{"compound": "ordered Mg₀.₂Cd₀.₂Zn₀.₆O", "space_group": "Cm", "system": "neutral antisite Cd on the Zn sublattice (Cd_Zn) (site 3 of 3), cell size N_atoms = 30", "method": "RS-DDH", "theoretical widest gap near the Fermi level [eV]": 2.418, "theoretical gap between filled and empty levels [eV]": 2.418}
{"compound": "americium oxybromide", "system": "Y incorporated on the Am sublattice (Y_Am) in a sheet, x_Y = 25%", "method": "mTASK", "remark": "doubtful", "work function [eV]": 5.22}
{"compound": "Sn₃InAg₂Zr₂", "space_group": "Fmmm", "method": "PBEsol", "volume [Å³ per atom]": 20.6}
{"compound": "Pd2Cu7", "space_group": "P-31m", "method": "MACE-MPA-0 (machine-learned potential)", "volume [Å³ per atom]": 12.9}